{"formula": "α-aluminum oxide", "case": "Pb_Al, charge -1, atom: Pb with 6 O at 2.19 to 2.47 Å, part of the defect", "xc": "r2SCAN ΔSCF", "remark": "such values missed their lab check, which had only other elements; the frozen core may make Pb's shifts too large", "Pb 4f XPS chemical shift vs. Pb on the Al site (q = +1) [eV]": -2.68, "initial-state Pb 4f binding-energy shift with respect to the Pb_Al defect with charge +1 [eV]": -2.83, "final-state relaxation contribution to the Pb 4f BE shift (reference: Pb on the Al sublattice at charge +1) [eV]": 0.15}
{"formula": "the gas-phase dissociation POI2⁺ → POI⁺ + I", "xc": "ωB97M-V//ωB97X-D3(BJ)", "remark": "not checked against measurements", "dissociation energy D_0 [eV]": 1.79}
{"formula": "unsupported (111) nanosheet comprising 5 cationic layers of m-Hf0.5Zr0.5O2 (P21/c)", "case": "clean (2×1) slab, Hf planes alternating with Zr planes", "xc": "r2SCAN+rVV10", "remark": "not checked against measurements", "bond length averaged over cation layer 1 as counted from each of the two surfaces [Å]": 2.107, "bond length averaged over cation layer 2 as counted from each of the two surfaces [Å]": 2.130, "bond length averaged over cation layer 3 as counted from each of the two surfaces [Å]": 2.131}
{"formula": "one Ag atom on a perfect, vacancy-free 1T-TiS2 ML sheet (freestanding)", "xc": "rev-vdW-DF2 on r2SCAN+rVV10 geometries", "remark": "not checked against measurements", "through-sheet diffusion barrier from where the atom lands [eV]": 2.69}
{"formula": "reaction Mo(PhMe)2(g) + 28/3 O3(g) → Mo(s) + 14 CO2(g) + 8 H2(g)", "xc": "optB88-vdW//rev-vdW-DF2", "remark": "this method missed its lab check, putting depositions too far uphill", "reaction energy from total electronic energies [eV]": -68.35, "reaction free energy ΔG(T = 200 °C, pi = 1 bar for each gas) [eV]": -76.42, "reaction free energy ΔG(T = 300 °C, pi = 1 bar for each gas) [eV]": -77.90, "reaction free energy ΔG(T = 400 °C, pi = 1 bar for each gas) [eV]": -79.38}
{"formula": "He + As system (two neutral atoms in free space)", "case": "energetically most favorable electronic state identified", "xc": "scalar-relativistic r2SCAN", "highest occupied molecular orbital (HOMO) energy at r = 0.3 Å [eV]": -6.93, "highest occupied molecular orbital (HOMO) energy at r = 0.35 Å [eV]": -6.88, "highest occupied molecular orbital (HOMO) energy at r = 0.4 Å [eV]": -6.76, "highest occupied molecular orbital (HOMO) energy at r = 0.45 Å [eV]": -6.58, "highest occupied molecular orbital (HOMO) energy at r = 0.5 Å [eV]": -6.37, "highest occupied molecular orbital (HOMO) energy at r = 0.6 Å [eV]": -5.97}
{"formula": "a rearranged form of amorphous InGaZnO4 with OH, after adsorbing 1.7 HCl per nm²", "case": "1.16 nm² cell", "xc": "r2SCAN+rVV10", "remark": "a rebuilt layer, which a real surface needn't reach; one patch of a glass that a learned potential made", "mean Bader charge before modification of surface In bonded to 1 Cl of the added atoms [e]": 1.98, "average Bader charge on surface In atoms with 1 added Cl, after surface modification [e]": 1.92, "average initial length of the In–O back bonds left unbroken by the modification, for surface In atoms that bond to 1 added Cl [Å]": 2.209, "mean bond distance from surface In carrying 1 added Cl to its back-bonded O neighbours, intact bonds, after modification [Å]": 2.214}
{"formula": "α-cristobalite SiO2 (101) with silanol number αOH = 4.9 nm⁻² (single silanols)", "case": "C atom (in CH3Al; bonded to 3 H and Al) of the adsorbed product of the step O-AlMe2* + H → O-AlMe* + CH4 (earlier: AlMe3 monomer binds at O-H and loses Me as CH4), surface coverage 0.61 nm⁻²", "xc": "r2SCAN ΔSCF on r2SCAN+rVV10 geometries", "remark": "its lab check passed, but had no case like this; the product may have lower forms", "C 1s binding energy (referenced to the vacuum level of the adsorbate-free surface, calibrated to one measured line) [eV]": 289.09}